Computed values

Q: What does PBEsol give for 2H-silicon carbide in #186 (initialized in the wurtzite phase)?
A: The ΔE relative to R3m is -744.1 meV per atom.